crystal & symmetry & case & functional & remark & result \\
\hline
CaGe$_{2}$O$_{5}$ & P-1 & +3% uniaxial deformation along [010], cell otherwise fixed & r²SCAN & - & hole mass (harmonic mean over directions) 2.978 m_e \\
Zn$_{4}$Te$_{3}$S & P-43m & -0.8% (001) biaxial strain & rSCAN & - & hole mass (harmonic mean over directions) 0.253 m_e \\
WZrO$_{5}$ & Pmn2$_{1}$ & - & PBEsol & - & hole mass (harmonic mean over directions) 2.712 m_e \\
RbCaBr2I & Pmma & - & PBE & doubtful & hole mass (harmonic mean over directions) 1.080 m_e \\
SnGe$_{2}$Si$_{3}$N$_{8}$ & Pm & +3.6% (001) biaxial strain & PBE & doubtful & hole mass (harmonic mean over directions) 1.404 m_e \\
Zr$_{2}$LaNaO$_{6}$ & Pmma & Pmma site ordering, fraction of unlike pairs = 67% & r²SCAN & - & hole mass (harmonic mean over directions) 1.851 m_e; energy relative to the Imm2 order -10.14 meV/atom \\
AlGaO$_{3}$ & R3c & -1% (0001) biaxial strain & PBE & - & hole mass (harmonic mean over directions) 1.469 m_e; energy relative to the unstrained cell 3.182 meV/atom \\
Cu$_{3}$AgO$_{2}$ & Cmce & - & PBE & - & hole mass (harmonic mean over directions) 0.469 m_e \\
Sc2Te3 & - & sheet, -2% uniaxial strain along a shortest lattice vector & PBE & - & hole mass (harmonic mean over directions) 0.164 m_e; energy relative to the unstrained cell 2.501 meV/atom; uniaxial stress, positive in tension -1.321 N/m \\
TiZrHfPb$_{3}$O$_{9}$ & P3m1 & +1% (0001) biaxial strain & r²SCAN & - & hole mass (harmonic mean over directions) 0.730 m_e; energy relative to the unstrained cell 2.347 meV/atom; mean in-plane stress, positive in tension 2.976 GPa \\
MgCdSn2O6 & R3 & +4.5% uniaxial strain along [0001], other dimensions held & r²SCAN & - & hole mass (harmonic mean over directions) 2.261 m_e; energy relative to the unstrained cell 13.91 meV/atom; uniaxial stress, positive in tension 8.374 GPa \\
rock-salt LiCl & - & under 6 GPa pressure & GLLB-SC & doubtful & hole mass (harmonic mean over directions) 1.123 m_e \\
ZnCd$_{4}$S$_{5}$ & Imm2 & - & LDA & - & hole mass (harmonic mean over directions) 0.259 m_e \\
ScNbO4 & P-4m2 & - & rSCAN & - & hole mass (harmonic mean over directions) 1.305 m_e \\
AlInSb$_{2}$ & P3m1 & uniaxially strained by -1% along [11-20] & GLLB-SC & - & hole mass (harmonic mean over directions) 0.134 m_e \\
VTa$_{3}$Se$_{10}$ & Amm2 & - & r²SCAN & - & hole mass (harmonic mean over directions) 0.712 m_e \\